Relaxed structures from a DFT study of interstitial H in GaSb (F-43m)

They can include metastable forms, forms that only their symmetry keeps from distorting, and reference structures, such as a clean host or a free molecule. Many lattices were held, and may come from another functional. Learned potentials proposed many of the starting structures, and made any amorphous part.

A supercell with the defect (32 Ga, 1 H and 32 Sb atoms, charge +1), relaxed in r2SCAN:
65
Lattice="0.0002 0 -12.2639 12.2651 0 -0.0002 0 -12.2653 0" pbc="T T T"
Ga 12.239 -12.257 -12.252
Ga 6.137 -6.158 -12.245
H 3.764 -2.2 -11.566
Sb 1.531 -10.729 -10.743
Sb 7.705 -10.696 -10.719
Sb 4.603 -7.684 -10.727
Sb 10.733 -7.673 -10.725
Sb 1.491 -4.651 -10.697
Sb 7.687 -4.622 -10.739
Sb 10.723 -1.536 -10.731
Sb 4.846 -1.31 -10.484
Ga 9.207 -12.262 -9.194
Ga -0.001 -9.205 -9.197
Ga 6.144 -9.191 -9.186
Ga 3.084 -6.158 -9.193
Ga 9.21 -6.142 -9.188
Ga 12.25 -3.052 -9.195
Ga 3.026 -12.185 -9.119
Ga 6.2 -3.154 -9.131
Sb 10.735 -10.733 -7.662
Sb 1.53 -7.67 -7.666
Sb 7.675 -7.665 -7.656
Sb 10.736 -4.6 -7.662
Sb 1.532 -1.542 -7.658
Sb 4.612 -10.697 -7.626
Sb 4.591 -4.622 -7.643
Sb 7.681 -1.526 -7.649
Ga 0 -12.264 -6.135
Ga 6.137 -12.262 -6.122
Ga 3.06 -9.18 -6.116
Ga 9.203 -9.201 -6.128
Ga 6.144 -6.141 -6.12
Ga 12.262 -6.14 -6.136
Ga 3.064 -3.069 -6.128
Ga 9.204 -3.076 -6.127
Sb 1.528 -10.728 -4.604
Sb 7.67 -10.732 -4.596
Sb 4.606 -7.672 -4.597
Sb 10.732 -7.667 -4.599
Sb 1.531 -4.608 -4.606
Sb 7.669 -4.599 -4.594
Sb 4.599 -1.536 -4.607
Sb 10.718 -1.523 -4.614
Ga 3.077 -12.256 -3.091
Ga 6.134 -9.205 -3.067
Ga 12.261 -9.201 -3.071
Ga 3.058 -6.158 -3.089
Ga 9.196 -6.138 -3.069
Ga 6.136 -3.052 -3.08
Ga 12.227 -3.086 -3.106
Ga 9.197 0.001 -3.067
Sb 4.633 -4.651 -1.574
Sb 1.465 -1.49 -1.601
Sb 4.588 -10.728 -1.535
Sb 10.728 -10.728 -1.539
Sb 1.528 -7.671 -1.538
Sb 7.664 -7.669 -1.537
Sb 10.726 -4.608 -1.535
Sb 7.673 -1.542 -1.534
Ga 2.781 -3.327 -0.284
Ga 6.211 -12.185 -0.041
Ga 3.062 -9.193 -0.004
Ga 9.214 -9.18 -0.009
Ga 12.241 -6.159 -0.009
Ga 9.203 -3.069 -0.003

A supercell with the defect (32 Ga, 1 H and 32 Sb atoms, charge +1), relaxed in HSE06:
65
Lattice="0.0002 0 -12.2639 12.2651 0 -0.0002 0 -12.2653 0" pbc="T T T"
Ga 12.24 -12.258 -12.25
Ga 6.138 -6.159 -12.244
H 3.771 -2.193 -11.561
Sb 1.53 -10.727 -10.742
Sb 7.705 -10.695 -10.717
Sb 4.602 -7.684 -10.728
Sb 10.732 -7.674 -10.724
Sb 1.487 -4.654 -10.696
Sb 7.686 -4.62 -10.739
Sb 10.722 -1.535 -10.732
Sb 4.844 -1.307 -10.487
Ga 9.208 -12.263 -9.193
Ga -0.001 -9.205 -9.195
Ga 6.145 -9.189 -9.185
Ga 3.086 -6.158 -9.192
Ga 9.211 -6.141 -9.187
Ga 12.25 -3.05 -9.195
Ga 3.024 -12.182 -9.117
Ga 6.201 -3.151 -9.13
Sb 10.735 -10.733 -7.661
Sb 1.529 -7.669 -7.666
Sb 7.675 -7.663 -7.655
Sb 10.736 -4.598 -7.663
Sb 1.532 -1.541 -7.658
Sb 4.613 -10.695 -7.627
Sb 4.591 -4.62 -7.645
Sb 7.682 -1.526 -7.649
Ga 6.138 -12.262 -6.123
Ga 3.059 -9.18 -6.116
Ga 9.204 -9.202 -6.127
Ga 6.144 -6.14 -6.12
Ga 12.262 -6.139 -6.135
Ga 3.063 -3.07 -6.127
Ga 9.205 -3.076 -6.126
Ga 0 0 -6.132
Sb 1.529 -10.729 -4.603
Sb 7.67 -10.733 -4.596
Sb 4.606 -7.673 -4.599
Sb 10.731 -7.667 -4.6
Sb 1.53 -4.607 -4.606
Sb 7.668 -4.599 -4.595
Sb 4.599 -1.535 -4.609
Sb 10.718 -1.525 -4.613
Ga 3.081 -12.258 -3.091
Ga 6.135 -9.205 -3.067
Ga 12.261 -9.203 -3.071
Ga 3.057 -6.162 -3.092
Ga 9.195 -6.139 -3.069
Ga 6.136 -3.05 -3.082
Ga 12.227 -3.085 -3.104
Ga 9.198 0 -3.066
Sb 4.635 -4.655 -1.579
Sb 1.466 -1.49 -1.6
Sb 4.589 -10.727 -1.536
Sb 10.728 -10.729 -1.538
Sb 1.527 -7.672 -1.539
Sb 7.664 -7.669 -1.537
Sb 10.725 -4.608 -1.536
Sb 7.673 -1.541 -1.534
Ga 2.777 -3.339 -0.291
Ga 6.214 -12.182 -0.042
Ga 3.062 -9.193 -0.004
Ga 9.215 -9.181 -0.008
Ga 12.239 -6.162 -0.009
Ga 9.203 -3.071 -0.003

A supercell with the defect (32 Ga, 1 H and 32 Sb atoms, charge +1), relaxed in PBEsol:
65
Lattice="0.0002 0 -12.2639 12.2651 0 -0.0002 0 -12.2653 0" pbc="T T T"
Ga 12.236 -12.256 -12.252
Ga 6.137 -6.159 -12.244
H 3.755 -2.182 -11.576
Sb 1.531 -10.729 -10.745
Sb 7.707 -10.692 -10.718
Sb 4.603 -7.686 -10.727
Sb 10.736 -7.672 -10.723
Sb 1.49 -4.653 -10.698
Sb 7.691 -4.626 -10.739
Sb 10.722 -1.536 -10.732
Sb 4.858 -1.303 -10.472
Ga 9.207 -12.263 -9.194
Ga 0 -9.209 -9.196
Ga 6.147 -9.19 -9.183
Ga 3.086 -6.159 -9.193
Ga 9.215 -6.142 -9.183
Ga 12.252 -3.051 -9.197
Ga 3.028 -12.182 -9.117
Ga 6.199 -3.162 -9.131
Sb 10.734 -10.735 -7.661
Sb 1.528 -7.67 -7.669
Sb 7.677 -7.665 -7.653
Sb 10.738 -4.597 -7.662
Sb 1.533 -1.543 -7.659
Sb 7.677 -1.526 -7.653
Sb 4.612 -10.693 -7.624
Sb 4.591 -4.627 -7.639
Ga 6.136 -12.263 -6.124
Ga 3.06 -9.176 -6.115
Ga 9.205 -9.203 -6.126
Ga 6.148 -6.143 -6.116
Ga 12.263 -6.141 -6.137
Ga 3.064 -3.071 -6.127
Ga 9.204 -3.075 -6.127
Ga 0.002 -0.001 -6.135
Sb 1.528 -10.726 -4.606
Sb 7.67 -10.734 -4.597
Sb 4.607 -7.672 -4.595
Sb 10.731 -7.667 -4.6
Sb 1.531 -4.61 -4.607
Sb 7.67 -4.597 -4.593
Sb 4.599 -1.536 -4.61
Sb 10.717 -1.521 -4.614
Ga 3.078 -12.256 -3.095
Ga 6.134 -9.209 -3.066
Ga 12.26 -9.203 -3.072
Ga 3.057 -6.159 -3.089
Ga 9.195 -6.141 -3.068
Ga 6.135 -3.051 -3.08
Ga 12.225 -3.091 -3.106
Ga 9.196 0 -3.064
Sb 4.633 -4.653 -1.577
Sb 1.458 -1.484 -1.608
Sb 4.586 -10.729 -1.535
Sb 10.725 -10.726 -1.539
Sb 1.526 -7.672 -1.54
Sb 7.662 -7.67 -1.538
Sb 10.724 -4.61 -1.535
Sb 7.672 -1.543 -1.533
Ga 2.775 -3.327 -0.292
Ga 6.214 -12.182 -0.038
Ga 3.061 -9.192 -0.005
Ga 9.216 -9.176 -0.007
Ga 12.243 -6.16 -0.009
Ga 9.204 -3.071 -0.003

A supercell with the defect (32 Ga, 1 H and 32 Sb atoms, charge +1), relaxed in RPBE:
65
Lattice="0.0002 0 -12.2639 12.2651 0 -0.0002 0 -12.2653 0" pbc="T T T"
Ga 12.236 -12.257 -12.252
Ga 6.14 -6.164 -12.242
H 3.735 -2.137 -11.597
Sb 1.533 -10.731 -10.747
Sb 7.71 -10.69 -10.718
Sb 4.604 -7.69 -10.726
Sb 10.739 -7.671 -10.721
Sb 1.499 -4.647 -10.687
Sb 7.695 -4.632 -10.743
Sb 10.72 -1.537 -10.732
Sb 4.851 -1.307 -10.479
Ga 6.148 -9.192 -9.182
Ga 12.264 -9.215 -9.198
Ga 3.088 -6.164 -9.191
Ga 9.218 -6.142 -9.18
Ga 12.252 -3.047 -9.196
Ga 9.203 -0.001 -9.195
Ga 3.027 -12.181 -9.116
Ga 6.188 -3.176 -9.143
Sb 10.733 -10.74 -7.661
Sb 1.525 -7.673 -7.67
Sb 7.679 -7.666 -7.652
Sb 10.74 -4.595 -7.66
Sb 1.534 -1.543 -7.658
Sb 7.667 -1.533 -7.664
Sb 4.611 -10.69 -7.621
Sb 4.589 -4.632 -7.635
Ga 3.057 -9.172 -6.112
Ga 9.205 -9.206 -6.126
Ga 6.15 -6.145 -6.112
Ga 12.263 -6.141 -6.136
Ga 3.061 -3.073 -6.127
Ga 9.198 -3.073 -6.133
Ga 0.004 -0.001 -6.133
Ga 6.135 -0.001 -6.129
Sb 1.529 -10.726 -4.603
Sb 7.67 -10.74 -4.599
Sb 4.609 -7.672 -4.591
Sb 10.732 -7.668 -4.6
Sb 1.533 -4.613 -4.604
Sb 7.671 -4.596 -4.592
Sb 4.598 -1.538 -4.611
Sb 10.713 -1.52 -4.617
Ga 3.08 -12.258 -3.095
Ga 6.133 -9.216 -3.067
Ga 12.262 -9.2 -3.07
Ga 3.065 -6.153 -3.081
Ga 9.196 -6.141 -3.067
Ga 12.221 -3.091 -3.111
Ga 6.136 -3.048 -3.081
Ga 9.197 0 -3.062
Sb 4.643 -4.647 -1.568
Sb 1.454 -1.483 -1.612
Sb 4.584 -10.732 -1.533
Sb 10.727 -10.725 -1.538
Sb 1.528 -7.667 -1.538
Sb 7.661 -7.673 -1.541
Sb 10.728 -4.612 -1.533
Sb 7.673 -1.543 -1.532
Ga 2.777 -3.322 -0.29
Ga 6.215 -12.181 -0.039
Ga 3.06 -9.191 -0.006
Ga 9.219 -9.171 -0.008
Ga 12.25 -6.154 -0.001
Ga 9.205 -3.072 -0.005
